amorphous SiO₂ surface at a coverage of 4.1 OH per nm², O atom (in a molecule with no bond to the surface; bonded to C; accepting 2 H bonds from O) of intact adsorbed MeCHO, θ = 0.69 nm⁻² / HSE06 ΔSCF on r²SCAN+rVV10 geometries (remark: its lab check passed, but had no case like this; one small patch, and a learned potential made the glass; the surface is metastable, as it has a lower form; at best metastable, as a reacted form is lower; less sure, as electrons probably drifted into a level that the hole pulls down) / O 1s binding energy (referenced to the vacuum level of the adsorbate-free surface, calibrated to one measured line): 539.05 eV / O 1s core-level shift with respect to the substrate line: 0.88 eV